Sc4InAlN6 (space group C2/m), [001] axis strained uniaxially by -2%; DFT (PBE); lattice constant a: 16.30 Å; lattice constant b: 3.202 Å; lattice constant c: 5.410 Å; density: 5.041 g/cm³; mean distance to the nearest neighbour: 2.171 Å; shortest distance from Sc to its first shell of neighbours: 2.158 Å
gallium arsenide; r2SCAN meta-GGA; lattice constant a: 5.668 Å; density: 5.277 g/cm³; mean distance to the nearest neighbour: 2.454 Å; vs measured: a = 5.65 Å (unstrained), density = 5.36 g/cm³ (zincblende)
H12CuSnN2O6 (space group P-1), biaxial ε_∥ = -3%, (100) plane; r2SCAN+D3(BJ); lattice constant a: 4.857 Å; lattice constant b: 5.346 Å; lattice constant c: 6.406 Å; density: 3.356 g/cm³; mean distance to the nearest neighbour: 1.093 Å; shortest distance from Sn to its first shell of neighbours: 2.046 Å
BaPbTi2O6 (space group Pmm2), -1.5% biaxial strain in the (001) plane; DFT (PBEsol); lattice constant a: 3.874 Å; lattice constant b: 7.733 Å; lattice constant c: 4.241 Å; density: 7.009 g/cm³; mean distance to the nearest neighbour: 2.024 Å; shortest distance from Ba to its first shell of neighbours: 2.745 Å
Zr2Se3Te (space group Cm); r2SCAN+D3(BJ); lattice constant a: 14.38 Å; lattice constant b: 3.834 Å; lattice constant c: 6.642 Å; density: 5.590 g/cm³; mean distance to the nearest neighbour: 2.718 Å; β of the conventional cell: 117.4 °
In6TeS2Se3, nanosheet; DFT (PBE); lattice constant a: 7.054 Å; mean distance to the nearest neighbour: 2.647 Å; height between the outermost atoms: 5.636 Å
AlB2-type yttrium diboride, biaxial ε_∥ = +2.4%, (0001) plane; DFT (PBE); lattice constant a: 3.371 Å; lattice constant c: 3.813 Å; density: 4.889 g/cm³; mean distance to the nearest neighbour: 2.206 Å; shortest distance from Y to its first shell of neighbours: 2.725 Å; longest distance from Y to its first shell of neighbours: 2.725 Å; vs measured: unstrained YB2 (AlB2 type, P6/mmm): a = 3.298 Å, density = 5.05 g/cm³ (calculated from the unit cell)
NbWO4 (space group I-4m2); DFT-LDA; lattice constant a: 3.956 Å; lattice constant c: 8.371 Å; density: 8.640 g/cm³; mean distance to the nearest neighbour: 1.978 Å
Hf2WMo2C5 (space group R-3m), -3% biaxial strain in the (0001) plane; DFT (PBEsol); lattice constant a: 3.057 Å; lattice constant c: 39.35 Å; density: 12.40 g/cm³; mean distance to the nearest neighbour: 2.177 Å; shortest distance from C to its first shell of neighbours: 2.147 Å; longest distance from C to its first shell of neighbours: 2.252 Å
SnWO5 (space group Pmma), -2.4% biaxial strain in the (001) plane; rev-vdW-DF2; lattice constant a: 3.780 Å; lattice constant b: 3.632 Å; lattice constant c: 15.23 Å; density: 6.076 g/cm³; mean distance to the nearest neighbour: 1.890 Å; shortest distance from O to its first shell of neighbours: 1.709 Å
Ti2Mo3Ni (space group P3m1); DFT (PBEsol); lattice constant a: 2.728 Å; lattice constant c: 13.88 Å; density: 8.208 g/cm³; mean distance to the nearest neighbour: 2.657 Å; shortest distance from Mo to its first shell of neighbours: 2.634 Å; longest distance from Mo to its first shell of neighbours: 2.918 Å
Ni2InSb (space group Fm-3m), under 4 GPa pressure; DFT (PBEsol); lattice constant a: 6.240 Å; density: 9.677 g/cm³; mean distance to the nearest neighbour: 2.702 Å; shortest distance from In to its first shell of neighbours: 2.702 Å; longest distance from In to its first shell of neighbours: 2.702 Å; change in volume: -2.952 %
Pb7SSe3Te3 (space group Cm); r2SCAN meta-GGA; lattice constant a: 14.09 Å; lattice constant b: 6.335 Å; lattice constant c: 9.985 Å; density: 7.913 g/cm³; mean distance to the nearest neighbour: 3.039 Å; β of the conventional cell: 98.30 °
elpasolite Cs2LiLaCl6 (space group Fm-3m), at 1.5 GPa; DFT (PBE); lattice constant a: 10.61 Å; density: 3.477 g/cm³; mean distance to the nearest neighbour: 2.810 Å; mean distance from the La site to its 6 nearest neighbours: 2.754 Å; vs measured: Cs2LiLaCl6 (elpasolite (cubic K2NaAlF6 type), Fm-3m) at ambient pressure: a = 10.724 Å (powder X-ray diffraction); Cs2LiLaCl6 (elpasolite, Fm-3m): density = 3.3 g/cm³ (single crystal, Ce-doped)
Li8SiGeO8 (space group Amm2), +0.5% uniaxial strain along [010]; DFT (PBE); lattice constant a: 6.016 Å; lattice constant b: 7.774 Å; lattice constant c: 7.365 Å; density: 2.741 g/cm³; mean distance to the nearest neighbour: 1.824 Å; shortest distance from Ge to its first shell of neighbours: 1.782 Å
InGaPAs (space group P3m1), +1% biaxial strain in the (0001) plane; DFT (PBE); lattice constant a: 4.166 Å; lattice constant c: 13.59 Å; density: 4.723 g/cm³; mean distance to the nearest neighbour: 2.506 Å; shortest distance from In to its first shell of neighbours: 2.566 Å; longest distance from In to its first shell of neighbours: 2.680 Å